Simulation summary

At the rev-vdW-DF2 level, neutral Ge_{i} in GeSb2SeTe3 in R3m, no. 160 (calculated in a cell of 28 atoms) shows a largest shift of a host atom of 0.367 Å.
According to DFT (PBE), neutral C_{i} in ZrTa2C3 (zirconium tantalum carbide) in Pmmm, no. 47 (calculated in a cell of 24 atoms) has a largest shift of a host atom of 0.609 Å.